First-principles data

Task: estimate the HSE06 result for ScTa₃O₆ in No. 182.
Answer: computed direct gap Eg^dir 2.05 eV

Task: estimate the r2SCAN result for CeAl in Pm-3m.
Answer: bulk elastic modulus 56 GPa

Task: estimate the r²SCAN+U result for K₂CuV₂O₇ in No. 113 (remark: the magnetic order is undecided).
Answer: maximum magnetic moment on an individual atom 0.65 μ_B, magnetisation μ0M 0.06 T and energetic preference for ferromagnetism over the lowest-lying alternative ordering -1 meV per magnetic atom

Task: estimate the r²SCAN+rVV10 result for a (111) slab of ZnGeN₂ in No. 122 (remark: may be polar).
Answer: surface energy σ 2.62 J/m^2

Task: estimate the r²SCAN+rVV10 result for BaSn5S6 in P21.
Answer: computed electronic band gap 1.48 eV

Task: estimate the r²SCAN+rVV10 result for Pd₂Pb₅Te₂ in No. 166.
Answer: heat of formation -0.22 eV atom⁻¹

Task: estimate the r2SCAN result for L10 MnGa in No. 123.
Answer: bulk elastic modulus 100 GPa

Task: estimate the Boltzmann equation in r²SCAN+U result for BaCuO₂(O₂) in No. 2.
Answer: fraction of the lattice thermal conductivity from wave-like tunneling at room temperature in r2SCAN with a Hubbard U correction 8 % and mean relative phonon linewidth at room temperature (r2SCAN+U) 3.9 %

Q: What does r²SCAN's bands fitted to HSE06's (with spin-orbit coupling) give for KNaAl₂Sb₈ in No. 31 (temperature: 600, bands: hse06, carriers: electrons, doping: 19)?
A: The bandgap of the input band structure (HSE06 with SOC) is 0.65 eV.

Q: What does r2SCAN give for a (01-11) slab of hexagonal La₂O₃ in No. 164?
A: The E_vac − E_VBM is 5.01 eV.

Task: estimate the r2SCAN result for In3S4 in P-43m.
Answer: magnetization M 0.00 μB per atom

Task: estimate the r2SCAN result for K₃NaBaW₃O₁₂ in No. 206.
Answer: density 4.75 g/cm3, E_hull (compound itself excluded from the hull) 35 meV/atom and crystal binding energy relative to isolated atoms 5.66 eV atom⁻¹

In experiments on CrB4 (Pnnm), the density is 4.25 g/cm³ (orthorhombic).
Task: estimate the r2SCAN result for CrB4 in Pnnm.
Answer: density 4.34 g/cm3, E_hull (compound itself excluded from the hull) -61 meV/atom, crystal binding energy relative to isolated atoms 5.92 eV atom⁻¹ and DOS(EF) 0.07 per eV per atom

Q: What does Boltzmann equation in PET-MAD, on a structure that the potential relaxed and DFT didn't give for ordered Mg₀.₇₅Cd₀.₂₅Po in No. 31 (temperature: 300)?
A: The coherence fraction κC/κL at room temperature (MLIP, BTE) is 2.28 %, the fraction of the scattering of heat-carrying phonons arising from four-phonon (4ph) processes at room temperature in a Boltzmann transport calculation with a machine learning interatomic potential (MLIP) is 16.3 %, the phonon MFP at 50% of cumulative κL at room temperature from the Boltzmann transport equation with an MLIP is 135.8 nm, the a-axis lattice thermal conductivity at room temperature (BTE, machine-learned potential) is 3.73 W/mK, the MLIP-based phonon thermal conductivity in the b direction at room temperature from Boltzmann transport theory is 3.66 W/mK and the lattice thermal conductivity κL in the c direction at room temperature from the phonon BTE with a machine learning interatomic potential is 4.32 W/mK.

Task: estimate the r2SCAN result for Au₅Si₃ in No. 5.
Answer: heat of formation 0.05 eV atom⁻¹

Task: estimate the r2SCAN result for Ta2ZnAl5 in P4/mmm.
Answer: volume 15.6 Å³/atom